Compound; Symmetry; System; Method; Remark; Result
triclinic NbY3O7; P-1, No. 2; n-type carriers; r2SCAN + spin-orbit coupling; -; "maximum power factor per unit relaxation time (PF/τ) at 300 K 9.9 ×10¹⁰ W/(m K² s); maximum power factor per unit relaxation time (PF/τ) at 600 K 21 ×10¹⁰ W/(m K² s); maximum power factor per unit relaxation time (PF/τ) at 900 K 30 ×10¹⁰ W/(m K² s)"
trigonal calcium magnesium nitride; P-3m1, No. 164; n-type carriers; HSE06 + spin-orbit coupling; -; "peak τ-scaled power factor σS²/τ at 300 K under the constraint abs(S) ≥ 100 μV K⁻¹ 2.0 ×10¹⁰ W/(m K² s); peak τ-scaled power factor σS²/τ at 600 K under the constraint abs(S) ≥ 100 μV K⁻¹ 29 ×10¹⁰ W/(m K² s)"
monoclinic GaCuSeS; Cc, No. 9; n-type carriers; r2SCAN + spin-orbit coupling; -; peak τ-scaled power factor σS²/τ at 900 K under the constraint abs(S) ≥ 100 μV K⁻¹ 6.9 ×10¹⁰ W/(m K² s)
orthorhombic AuNa2KO2; Pnnm, No. 58; holes; HSE06 + spin-orbit coupling; The holes are so heavy that they may hop rather than move in bands, which the calculation assumes; "maximum power factor per unit relaxation time (PF/τ) at 300 K 6.8 ×10¹⁰ W/(m K² s); maximum power factor per unit relaxation time (PF/τ) at 600 K 5.7 ×10¹⁰ W/(m K² s); maximum power factor per unit relaxation time (PF/τ) at 900 K 5.2 ×10¹⁰ W/(m K² s)"
monoclinic Zr3O3N2; Cm, No. 8; n-type carriers; HSE06 + spin-orbit coupling; -; "maximum power factor per unit relaxation time (PF/τ) at 300 K 9.9 ×10¹⁰ W/(m K² s); maximum power factor per unit relaxation time (PF/τ) at 600 K 21 ×10¹⁰ W/(m K² s); maximum power factor per unit relaxation time (PF/τ) at 900 K 29 ×10¹⁰ W/(m K² s)"
monoclinic SnAlInF6; Cm, No. 8; holes; HSE06 + spin-orbit coupling; -; "maximum power factor per unit relaxation time (PF/τ) at 300 K 18 ×10¹⁰ W/(m K² s); maximum power factor per unit relaxation time (PF/τ) at 600 K 19 ×10¹⁰ W/(m K² s); maximum power factor per unit relaxation time (PF/τ) at 900 K 16 ×10¹⁰ W/(m K² s)"
gamma-trizinc bis(orthophosphate); P21/c, No. 14; holes; HSE06 + spin-orbit coupling; -; "maximum power factor per unit relaxation time (PF/τ) at 300 K 7.4 ×10¹⁰ W/(m K² s); maximum power factor per unit relaxation time (PF/τ) at 600 K 12 ×10¹⁰ W/(m K² s); maximum power factor per unit relaxation time (PF/τ) at 900 K 13 ×10¹⁰ W/(m K² s)"
SbTeI; C2/m; electrons; HSE06 + spin-orbit coupling; -; "maximum power factor per unit relaxation time (PF/τ) at 300 K 4.3 ×10¹⁰ W/(m K² s); maximum power factor per unit relaxation time (PF/τ) at 600 K 12 ×10¹⁰ W/(m K² s); maximum power factor per unit relaxation time (PF/τ) at 900 K 20 ×10¹⁰ W/(m K² s)"
orthorhombic SnMgCa; Pnma, No. 62; n-type carriers; r2SCAN + spin-orbit coupling; The undoped crystal's own electrons and holes change the coefficient by 10 μV/K or more up to 10²⁰ per cm³ at 300 K, up to 10²⁰ at 600 K and up to 10²⁰ at 900 K, and the second set's often at heavier doping and lower temperature too. Those values hang on the overlap, and on giving electrons and holes the same relaxation time. r2SCAN can close a real gap. HSE06 gives these bands no gap; peak τ-scaled power factor σS²/τ at 600 K under the constraint abs(S) ≥ 100 μV K⁻¹ 35 ×10¹⁰ W/(m K² s)
Ba2P2S6; P21/c; holes; r2SCAN + spin-orbit coupling; -; "maximum power factor per unit relaxation time (PF/τ) at 300 K 14 ×10¹⁰ W/(m K² s); maximum power factor per unit relaxation time (PF/τ) at 600 K 20 ×10¹⁰ W/(m K² s); maximum power factor per unit relaxation time (PF/τ) at 900 K 23 ×10¹⁰ W/(m K² s)"
zinc-blende InP; F-43m; holes; HSE06 + spin-orbit coupling; -; "maximum power factor per unit relaxation time (PF/τ) at 300 K 13 ×10¹⁰ W/(m K² s); maximum power factor per unit relaxation time (PF/τ) at 600 K 40 ×10¹⁰ W/(m K² s); maximum power factor per unit relaxation time (PF/τ) at 900 K 73 ×10¹⁰ W/(m K² s)"
triclinic V3BiSr2O11; P-1, No. 2; holes; r2SCAN + spin-orbit coupling; The holes are so heavy that they may hop rather than move in bands, which the calculation assumes; "maximum power factor per unit relaxation time (PF/τ) at 300 K 3.9 ×10¹⁰ W/(m K² s); maximum power factor per unit relaxation time (PF/τ) at 600 K 4.0 ×10¹⁰ W/(m K² s); maximum power factor per unit relaxation time (PF/τ) at 900 K 3.7 ×10¹⁰ W/(m K² s)"
4H-zinc(II) sulfide; P63mc, No. 186; n-type carriers; r2SCAN + spin-orbit coupling; -; "maximum power factor per unit relaxation time (PF/τ) at 300 K 1.8 ×10¹⁰ W/(m K² s); maximum power factor per unit relaxation time (PF/τ) at 600 K 4.9 ×10¹⁰ W/(m K² s); maximum power factor per unit relaxation time (PF/τ) at 900 K 8.9 ×10¹⁰ W/(m K² s)"
orthorhombic TaBi3O7; C2221, No. 20; holes; HSE06 + spin-orbit coupling; -; "maximum power factor per unit relaxation time (PF/τ) at 300 K 16 ×10¹⁰ W/(m K² s); maximum power factor per unit relaxation time (PF/τ) at 600 K 20 ×10¹⁰ W/(m K² s); maximum power factor per unit relaxation time (PF/τ) at 900 K 21 ×10¹⁰ W/(m K² s)"
monoclinic Ag2Ba3Te4; C2/m, No. 12; holes; HSE06 + spin-orbit coupling; -; "maximum power factor per unit relaxation time (PF/τ) at 300 K 5.7 ×10¹⁰ W/(m K² s); maximum power factor per unit relaxation time (PF/τ) at 600 K 16 ×10¹⁰ W/(m K² s); maximum power factor per unit relaxation time (PF/τ) at 900 K 25 ×10¹⁰ W/(m K² s)"
K2PtBr4; P4/mmm; holes; r2SCAN + spin-orbit coupling; The undoped crystal's own electrons and holes change the coefficient by 10 μV/K or more up to 10¹⁸ per cm³ at 900 K, and the second set's often at heavier doping and lower temperature too. Those values hang on the gap, and on giving electrons and holes the same relaxation time. r2SCAN usually makes a gap too narrow. HSE06 gives these bands a gap of 2.53 eV; "maximum power factor per unit relaxation time (PF/τ) at 300 K 8.2 ×10¹⁰ W/(m K² s); maximum power factor per unit relaxation time (PF/τ) at 600 K 13 ×10¹⁰ W/(m K² s); maximum power factor per unit relaxation time (PF/τ) at 900 K 12 ×10¹⁰ W/(m K² s)"
monoclinic Bi2AgS3Cl; P21/m, No. 11; n-type carriers; HSE06 + spin-orbit coupling; -; peak τ-scaled power factor σS²/τ at 300 K under the constraint abs(S) ≥ 100 μV K⁻¹ 3.7 ×10¹⁰ W/(m K² s)
AuNb(PO4)2; C2/m; electrons; HSE06 + spin-orbit coupling; -; peak τ-scaled power factor σS²/τ at 300 K under the constraint abs(S) ≥ 100 μV K⁻¹ 6.3 ×10¹⁰ W/(m K² s)
tetragonal MgAs4; P41212, No. 92; n-type carriers; HSE06 + spin-orbit coupling; -; "maximum power factor per unit relaxation time (PF/τ) at 300 K 8.3 ×10¹⁰ W/(m K² s); maximum power factor per unit relaxation time (PF/τ) at 600 K 21 ×10¹⁰ W/(m K² s); maximum power factor per unit relaxation time (PF/τ) at 900 K 41 ×10¹⁰ W/(m K² s)"
NbOI2; C2; holes; r2SCAN + spin-orbit coupling; The undoped crystal's own electrons and holes change the coefficient by 10 μV/K or more up to 10¹⁹ per cm³ at 900 K, and the second set's often at heavier doping and lower temperature too. Those values, of which some even have their sign reversed, hang on the gap, and on giving electrons and holes the same relaxation time. r2SCAN usually makes a gap too narrow. HSE06 gives these bands a gap of 1.61 eV; "maximum power factor per unit relaxation time (PF/τ) at 300 K 14 ×10¹⁰ W/(m K² s); maximum power factor per unit relaxation time (PF/τ) at 600 K 21 ×10¹⁰ W/(m K² s); maximum power factor per unit relaxation time (PF/τ) at 900 K 23 ×10¹⁰ W/(m K² s)"
triclinic Sr2Sc2B4O11; P-1, No. 2; n-type carriers; r2SCAN + spin-orbit coupling; The electrons are so heavy that they may hop rather than move in bands, which the calculation assumes; "maximum power factor per unit relaxation time (PF/τ) at 300 K 4.4 ×10¹⁰ W/(m K² s); maximum power factor per unit relaxation time (PF/τ) at 600 K 4.0 ×10¹⁰ W/(m K² s); maximum power factor per unit relaxation time (PF/τ) at 900 K 5.0 ×10¹⁰ W/(m K² s)"
orthorhombic BiLaO3; Pnma, No. 62; holes; HSE06 + spin-orbit coupling; -; "maximum power factor per unit relaxation time (PF/τ) at 300 K 4.8 ×10¹⁰ W/(m K² s); maximum power factor per unit relaxation time (PF/τ) at 600 K 13 ×10¹⁰ W/(m K² s); maximum power factor per unit relaxation time (PF/τ) at 900 K 21 ×10¹⁰ W/(m K² s)"
monoclinic CsSbS2; P21/c, No. 14; n-type carriers; r2SCAN + spin-orbit coupling; -; "maximum power factor per unit relaxation time (PF/τ) at 300 K 11 ×10¹⁰ W/(m K² s); maximum power factor per unit relaxation time (PF/τ) at 600 K 17 ×10¹⁰ W/(m K² s); maximum power factor per unit relaxation time (PF/τ) at 900 K 21 ×10¹⁰ W/(m K² s)"
cubic RuTaSb; F-43m, No. 216; n-type carriers; r2SCAN + spin-orbit coupling; The undoped crystal's own electrons and holes change the coefficient by 10 μV/K or more up to 10¹⁸ per cm³ at 900 K, and the second set's often at heavier doping and lower temperature too. Those values hang on the gap, and on giving electrons and holes the same relaxation time. HSE06 gives these bands a gap of 1.27 eV; "maximum power factor per unit relaxation time (PF/τ) at 300 K 8.2 ×10¹⁰ W/(m K² s); maximum power factor per unit relaxation time (PF/τ) at 600 K 31 ×10¹⁰ W/(m K² s); maximum power factor per unit relaxation time (PF/τ) at 900 K 60 ×10¹⁰ W/(m K² s)"